Simulation summary

formula  space group  case  method  formation energy [eV]
Ca2AgSn2  C2/m, monoclinic  v_Sn[0], Sn-rich  DFT (r2SCAN)  1.6
barium nickel tungstate  Fm-3m, cubic  v_O[0], O-rich  r2SCAN+U  5.7
In2GeTe  I-42d, tetragonal  v_Ge[0], Ge-rich  r2SCAN+rVV10  1.7
alpha-nickel molybdate  C2/m, monoclinic  v_O[0], O-rich  DFT (r2SCAN)  4.3
LiIr2Zn4  I4/mmm, tetragonal  v_Zn[0], Zn-rich  DFT (r2SCAN)  0.2
Zn3BeS4  R3m, rhombohedral  v_Zn[0], Zn-rich  DFT (r2SCAN)  4.4
PdBi3  Im-3, cubic  v_Pd[0], Pd-rich  DFT (r2SCAN)  1.2
InSiS3  R-3, rhombohedral  v_S[0], S-rich  r2SCAN+rVV10  2.9
CuGa5Se8  C2  neutral Ga vacancy, Ga-rich  r2SCAN+rVV10  2.2
Ag2SnTe3  Imm2, orthorhombic  v_Sn[0], Sn-rich  r2SCAN+rVV10  2.0
TlPt2Se3  P-3m1, trigonal  v_Se[0], Se-rich  r2SCAN+rVV10  2.8
Cu2ZnSnTe2Se2  C2, monoclinic  v_Zn[0], Zn-rich  DFT (r2SCAN)  1.6
Sr4PdZn3  Pmm2, orthorhombic  v_Zn[0], Zn-rich  DFT (r2SCAN)  0.7
Cs2Cu2ThS4  C2/m, monoclinic  v_Cu[0], Cu-rich  DFT (r2SCAN)  0.7
LaAuO  P4/nmm, tetragonal  v_O[0], O-rich  DFT (r2SCAN)  5.0
Ca2BiO2(AsO4)  Cmc21, orthorhombic  v_O[0], O-rich  DFT (r2SCAN)  3.0